First-principles data

HZO (HfZrO4) (Pc), La_Hf-Si_Hf associate, polar orthorhombic phase, Hf and Zr in alternate (001) planes, charge 0, spin 1/2, about C1 symmetry, nucleus: Si with 4 O at 1.66 to 1.69 Å, part of the defect, 3.0 Å from the atom with the most spin
functional: PBEsol on HSE06 geometries
remark: a lower, rearranged state exists; the isotropic part lacks core polarization
isotropic ²⁹Si hyperfine coupling a: 11.6 MHz
axial ²⁹Si hyperfine coupling b (A∥ = a + 2b): -0.47 MHz